Simulation summary

Q: What does PET-MAD-S 1.6 (machine-learned potential) give for the (001) face of galena (PbS) (11.9 Å thick layer)?
A: The surface energy is 0.16 J/m2.

Task: estimate the SevenNet-l3i5 (machine-learned potential) result for a (110)-oriented Ni2GeSi surface (space group No. 25) (9.1 Å thick layer).
Answer: surface energy 0.65 J/m2

Q: What does DFT-PBEsol give for a (001)-oriented MnSe surface (space group No. 225) (5.2 Å thick layer) (remark: not the ground state)?
A: The surface energy is 0.33 J/m2.

Task: estimate the DFT (r2SCAN) result for the (101) surface of NiO (space group P42/mmc) (12.1 Å film) (remark: doubtful: it includes the strain energy of another functional's geometry).
Answer: surface energy 1.35 J/m2

Task: estimate the PET-OMAD-S (machine-learned potential) result for a (010)-oriented ZrHfN2 surface (space group No. 12) (8.0 Å thick layer).
Answer: surface energy 2.81 J/m2

Task: estimate the PET-OMAD-S+D3(BJ) (machine-learned potential) result for a (001)-oriented C11b Al2Fe surface (12.7 Å thick layer).
Answer: surface energy 1.97 J/m2

Task: estimate the DFT-PBE result for a (110)-oriented half-Heusler PtMnSb surface (11.0 Å thick layer).
Answer: surface energy 1.01 J/m2

Task: estimate the DFT (r2SCAN) result for a (110)-oriented V2CN surface (space group No. 123) (6.2 Å thick layer) (remark: doubtful: it includes the strain energy of another functional's geometry).
Answer: surface energy 1.38 J/m2

Task: estimate the DFT-PBE result for a (100)-oriented PtPdGe2 surface (space group No. 31) (7.3 Å thick layer) (remark: doubtful: it includes the strain energy of another functional's geometry).
Answer: surface energy 1.12 J/m2

Task: estimate the DFT (LDA) result for the (100) surface of SnPbGe2 (space group Pmn21) (8.8 Å film) (remark: doubtful: it includes the strain energy of another functional's geometry).
Answer: surface energy 0.82 J/m2

Q: What does SevenNet-l3i5 (machine-learned potential) give for the (110) surface of Fe2NiSi (space group F-43m) (7.9 Å film)?
A: The surface energy is 1.31 J/m2.

Task: estimate the DFT-PBEsol result for the (110) surface of rock-salt HfC (space group Fm-3m) (6.5 Å film) (remark: doubtful: it includes the strain energy of another functional's geometry).
Answer: surface energy 3.86 J/m2
Experimentally, HfC (phase not stated) has a mean surface energy of 2.13 J/m² (1723 K, multiphase equilibrium).

Q: What does DFT-PBE give for a (0001)-oriented rhombohedral In2O3 surface (7.3 Å thick layer) (remark: doubtful: it includes the strain energy of another functional's geometry)?
A: The surface energy is 1.22 J/m2.

Q: What does PW91 give for a (110)-oriented Mo surface (6.7 Å thick layer) (remark: doubtful: it includes the strain energy of another functional's geometry)?
A: The surface energy is 2.89 J/m2.
In experiments on Mo (Im-3m), the mean surface energy is 1.96 J/m² (solid at melting point).

Q: What does DFT-PBEsol give for the (11-20) surface of MgCdTe2 (space group R3m) (4.6 Å film)?
A: The surface energy is 0.31 J/m2.

Task: estimate the DFT-PBEsol result for a (001)-oriented VTi4CN4 surface (space group No. 71) (14.9 Å thick layer).
Answer: surface energy 3.00 J/m2

Task: estimate the MACE-MPA-0 (machine-learned potential) result for a (111)-oriented L12 Co3Nb surface (8.3 Å thick layer).
Answer: surface energy 2.23 J/m2

Task: estimate the DFT-PBEsol result for a (11-20)-oriented AlB2-type VB2 surface (space group No. 191) (9.0 Å thick layer) (remark: doubtful: it includes the strain energy of another functional's geometry).
Answer: surface energy 3.51 J/m2

Q: What does MS2 give for the (10-10) surface of w-BN (space group P63mc) (8.8 Å film) (remark: doubtful: it includes the strain energy of another functional's geometry)?
A: The surface energy is 2.23 J/m2.

Task: estimate the PET-OMat-S (machine-learned potential) result for a (001)-oriented Bi2In2Ni3 surface (space group No. 12) (10.4 Å thick layer).
Answer: surface energy 0.68 J/m2

Task: estimate the DFT (LDA) result for a (001)-oriented ZrS surface (space group No. 129) (21.4 Å thick layer).
Answer: surface energy 0.52 J/m2

Q: What does PW91 give for a (11-20)-oriented Pb4C3Ge surface (space group No. 156) (9.8 Å thick layer) (remark: doubtful: it includes the strain energy of another functional's geometry)?
A: The surface energy is 0.55 J/m2.

Task: estimate the DFT-PBE result for a (11-20)-oriented PtPdSbI surface (space group No. 156) (8.5 Å thick layer).
Answer: surface energy 0.34 J/m2

Task: estimate the PBE+D3(BJ) result for the (11-20) surface of Cd2SSe (space group R3m) (4.2 Å film) (remark: doubtful: it includes the strain energy of another functional's geometry).
Answer: surface energy 0.51 J/m2

Task: estimate the DFT-PBE result for a (110)-oriented CuW surface (space group No. 123) (11.2 Å thick layer).
Answer: surface energy 2.44 J/m2

Q: What does DFT-PBE give for the (11-20) surface of CuPt-ordered GaAlAs2 (space group R3m) (4.0 Å film) (remark: doubtful: it includes the strain energy of another functional's geometry)?
A: The surface energy is 0.51 J/m2.

Task: estimate the PBE+D3(BJ) result for a (100)-oriented rutile GeO2 surface (space group No. 136) (6.6 Å thick layer).
Answer: surface energy 1.16 J/m2

Q: What does WC give for a (110)-oriented ScYN2 surface (space group No. 123) (7.1 Å thick layer) (remark: doubtful: it includes the strain energy of another functional's geometry)?
A: The surface energy is 1.20 J/m2.

Task: estimate the DFT-PBE result for the (11-20) surface of Li2TaNbO6 (space group R-3) (5.2 Å film) (remark: doubtful: the cells may differ in a second way, such as a distortion that only some of them made, so their differences needn't come from the stated change).
Answer: surface energy 0.68 J/m2

Task: estimate the DFT-PBE result for a (001)-oriented TaZr2C3 surface (space group No. 139) (6.9 Å thick layer) (remark: doubtful: it includes the strain energy of another functional's geometry).
Answer: surface energy 1.54 J/m2

Q: What does DFT (r2SCAN) give for a (11-20)-oriented AuYGe surface (space group No. 186) (8.9 Å thick layer) (remark: doubtful: it includes the strain energy of another functional's geometry)?
A: The surface energy is 1.40 J/m2.

Task: estimate the DFT-PBEsol result for a (010)-oriented NiSi surface (space group No. 59) (13.1 Å thick layer).
Answer: surface energy 1.93 J/m2